Compound; Symmetry; System; Functional; Remark; Result
CoNi2Al3; P4/mmm; -; WC; -; "density of states within about 0.4 eV of the Fermi level 0.487 states/eV per atom; spin polarisation near the Fermi level 5.63 %; largest spin moment on one atom 0.325 μB"
NbW3S2Se6; P3m1; -; r2SCAN+D3(BJ); -; density of states within about 0.4 eV of the Fermi level 0.218 states/eV per atom
Rh3PtNi2Al6; P4mm; -2.25% biaxial strain in the (001) plane, other dimensions held; DFT-r2SCAN; -; "density of states within about 0.4 eV of the Fermi level 0.341 states/eV per atom; energy relative to the unstrained cell 17.93 meV/atom; mean in-plane stress, positive in tension -10.42 GPa"
Zr3Ti3WN7; Cm; -; WC; -; density of states within about 0.4 eV of the Fermi level 0.440 states/eV per atom
CaPb2; P6_3/mmc; -; DFT (LDA); -; "density of states within about 0.4 eV of the Fermi level 0.456 states/eV per atom; highest zone-centre vibration of the computed cell 197.8 cm⁻¹"
NbSeTe; P3m1; -; LDA (VWN); -; density of states within about 0.4 eV of the Fermi level 0.757 states/eV per atom
Ti2MgS4; Fd-3m; 9 GPa; GFN1-xTB (tight binding); -; density of states within about 0.4 eV of the Fermi level 1.391 states/eV per atom
HfTa3O8; Cmmm; -; DFT-r2SCAN; doubtful; density of states within about 0.4 eV of the Fermi level 0.806 states/eV per atom
Pt8GeSi3; P2/m; (001) plane strained biaxially by -0.5%; DFT-PBEsol; -; "density of states within about 0.4 eV of the Fermi level 0.256 states/eV per atom; energy relative to the unstrained cell 0.902 meV/atom; mean in-plane stress, positive in tension -1.837 GPa"
TiWTaC3; C2; -; PW91; -; density of states within about 0.4 eV of the Fermi level 0.358 states/eV per atom
AgCuAs2S2; Pmn21; +1% biaxial strain in the (001) plane; DFT (LDA); -; density of states within about 0.4 eV of the Fermi level 0.095 states/eV per atom
Au2HgSn; P-6m2; at 1 GPa; DFT-PBEsol; -; density of states within about 0.4 eV of the Fermi level 0.347 states/eV per atom
MoGe2C3; P6_3mc; at the lattice parameters of MoSi2C3; DFT-r2SCAN; -; density of states within about 0.4 eV of the Fermi level 0.220 states/eV per atom
InSbTe3; P-1; -; vdW-DF-cx; -; density of states within about 0.4 eV of the Fermi level 0.293 states/eV per atom
TaNb5N6; P-62m; (0001) plane strained biaxially by +1.6%; DFT (LDA); -; "density of states within about 0.4 eV of the Fermi level 0.233 states/eV per atom; energy relative to the unstrained cell 11.80 meV/atom; mean in-plane stress, positive in tension 11.25 GPa"
Mn3Ni2Si; Fd-3m; +1% biaxial strain in the (001) plane; r2SCAN+rVV10; -; "density of states within about 0.4 eV of the Fermi level 0.368 states/eV per atom; spin polarisation near the Fermi level 7.95 %; largest spin moment on one atom 3.619 μB"
FeCl2; C2/m; -1.5% biaxial strain in the (001) plane; DFT-PBEsol; "not the ground state; doubtful"; density of states within about 0.4 eV of the Fermi level 1.000 states/eV per atom
TaNbCo4; R-3m; -; DFT-PBEsol; -; "density of states within about 0.4 eV of the Fermi level 1.459 states/eV per atom; spin polarisation near the Fermi level -3.01 %; largest spin moment on one atom 0.143 μB"
TiTaAl4; Imma; -; DFT-PBE; -; density of states within about 0.4 eV of the Fermi level 0.464 states/eV per atom
TaMoSeTe3; P-3m1; -; DFT-r2SCAN; doubtful; density of states within about 0.4 eV of the Fermi level 0.407 states/eV per atom
IrAl2; I4/mcm; at the lattice parameters of IrCo2; DFT-PBE; -; density of states within about 0.4 eV of the Fermi level 0.456 states/eV per atom
VW2MoS8; P3m1; -; PBE+D3(BJ); -; "density of states within about 0.4 eV of the Fermi level 0.154 states/eV per atom; spin polarisation near the Fermi level -23.52 %; largest spin moment on one atom 0.718 μB"
WGeSi; Cm; -1.6% uniaxial strain along [001]; DFT-PBE; -; density of states within about 0.4 eV of the Fermi level 0.191 states/eV per atom
V5B2Si; I4/mcm; +2% uniaxial strain along [110]; vdW-DF-cx; -; density of states within about 0.4 eV of the Fermi level 0.482 states/eV per atom